DFT results

Task: estimate the r2SCAN result for Mn2PtAl (Pm).
Answer: mass density 9.57 g/cc, decomposition energy (negative if stable) 81 meV per atom, cohesive energy of the solid 4.48 eV/atom and total DOS at the Fermi energy 0.34 per eV per atom

Task: estimate the r2SCAN result for FeRuO₄ (Pnc2).
Answer: V/N 10 Å^3/atom

Q: What does r2SCAN give for SrLaCuN₂ (P4/nmm)?
A: The V/N is 18 Å^3/atom.

Q: What does r2SCAN+rVV10 give for Hf₃P₄ (P6₃mc)?
A: The magnetic moment per atom is 0.0 μ_B/atom.

Q: What does r2SCAN+U+rVV10 give for Cu₄GeSi₃O₁₂ (Pmm2)?
A: The bulk modulus B is 64 GPa.

Task: estimate the r2SCAN result for Al5O3N3 (Pmm2).
Answer: mass density 3.01 g/cc, decomposition energy (negative if stable) 117 meV per atom and cohesive energy of the solid 5.99 eV/atom

Task: estimate the r2SCAN+U result for Na₅MnOF₅ (R3m).
Answer: mass density 3.12 g/cc and decomposition energy (negative if stable) 41 meV per atom

Task: estimate the r2SCAN+U result for Ti₅O₈ (P1) (remark: not an altermagnet).
Answer: transport spin polarization for the optimal current direction 0.00 %, maximal altermagnetic spin-splitting energy 0.00 eV and average altermagnetic (AM) splitting of opposite-spin bands 0.000 eV

Task: estimate the r2SCAN+U result for CaBiFeO₄ (I4mm).
Answer: site magnetic moment (max.) 3.85 μ_B, μ_0M 0.00 T and min(E_non-FM) − E_FM -235 meV per magnetic atom

Q: What does r2SCAN+U give for CaVO₂ (R-3m)?
A: The site magnetic moment (max.) is 2.20 μ_B, the μ_0M is 0.00 T and the min(E_non-FM) − E_FM is -129 meV per magnetic atom.

Q: What does r2SCAN give for BiSnCl₅ (P-1)?
A: The V/N is 28 Å^3/atom.

Q: What does r2SCAN give for NaCaFe₂Te₄ (P2/m)?
A: The site magnetic moment (max.) is 3.69 μ_B, the μ_0M is 0.00 T and the min(E_non-FM) − E_FM is -52 meV per magnetic atom.

Q: What does r2SCANh give for BaSr₄Lu₂Bi₄O₁₈ (P2₁)?
A: The computed minimum direct band gap is 1.44 eV, the mass density is 7.59 g/cc and the decomposition energy (negative if stable) is 56 meV per atom.

Q: What does r2SCANh give for KBaZnInO₄ (I-4)?
A: The magnetic moment per atom is 0.0 μ_B/atom.

Q: What does r2SCAN give for BiOsTcO6 (P-31c)?
A: The magnetic moment per atom is 0.0 μ_B/atom.

Q: What does r2SCAN give for Ti2AlC MAX phase (P63/mmc)?
A: The enthalpy of formation is -0.8 eV/atom.

Task: estimate the r2SCAN+rVV10 result for Ta3Sb4 (C2/m).
Answer: V/N 22 Å^3/atom

Task: estimate the r2SCAN+DMFT at 600 K, paramagnetic result for Sr₃Ti₂VN₆ (P4/nmm) (double counting: following, bands: r2scan, kelvin: 600).
Answer: DMFT bandgap E_g in the PM phase 0.0 eV, largest long-time local moment (z component, paramagnetic DMFT) 0.85 μ_B and maximum DMFT instantaneous local moment √⟨m_z²⟩ 1.68 μ_B

Task: estimate the r2SCAN result for VWCr2 (P4/nmm).
Answer: magnetic moment per atom 0.0 μ_B/atom

Task: estimate the r2SCAN+rVV10 result for Ni3SnTe4 (P63/mmc).
Answer: mass density 7.81 g/cc, decomposition energy (negative if stable) -6 meV per atom, cohesive energy of the solid 3.80 eV/atom and total DOS at the Fermi energy 0.44 per eV per atom

Task: estimate the r2SCAN result for Ir₂CoGa (Fm-3m).
Answer: enthalpy of formation -0.2 eV/atom

Q: What does r2SCAN give for Cr₃CAs(130) surface (Cmcm)?
A: The specific surface energy is 1.1 J m⁻².

Task: estimate the r2SCAN+U result for Cu₂FeF₆ (P-1).
Answer: enthalpy of formation -2.1 eV/atom

Task: estimate the PBEsol+DMFT at 600 K, paramagnetic result for La3TiO6 (P-1) (double counting: following, bands: pbesol, kelvin: 600).
Answer: paramagnetic DFT+DMFT gap 1.0 eV, largest long-time local moment (z component, paramagnetic DMFT) 0.98 μ_B and maximum DMFT instantaneous local moment √⟨m_z²⟩ 1.33 μ_B

Q: What does r2SCAN give for Ti₄AlC₃(10-12) surface (P6₃/mmc)?
A: The specific surface energy is 2.4 J m⁻².

Task: estimate the r2SCAN result for TlZr₂O₂ (I4/mmm).
Answer: shear modulus 65 GPa and Young modulus 168 GPa

Q: What does r2SCAN give for Ca₂RuTcO₆ (P2₁/c)?
A: The V/N is 11 Å^3/atom.

Task: estimate the r2SCAN result for Co₂Zr₂TaN₅ (P-3m1).
Answer: magnetic moment per atom 0.0 μ_B/atom

Q: What does r2SCAN give for CaV₄CoInSi (Pmma) (without spin polarization)?
A: The computed band-gap energy is 0.0 eV.

Task: estimate the r2SCAN result for MoFe3Al6Si2 (P4/nmm).
Answer: enthalpy of formation -0.3 eV/atom

Q: What does PBEsol+DMFT at 600 K with a fixed double counting give for Co₃Al₂ (I4/mmm) (double counting: fixed, bands: pbesol, kelvin: 600)?
A: The magnetic-ion PDOS normalized to the total DOS at the poorer DMFT gap edge (0 when the gap is absent or determined by a wide band) is 0.00 %.

Q: What does r2SCAN+rVV10 give for Sc2OsCd (Pm-3m)?
A: The mass density is 8.75 g/cc, the decomposition energy (negative if stable) is 38 meV per atom, the cohesive energy of the solid is 5.03 eV/atom and the total DOS at the Fermi energy is 0.48 per eV per atom.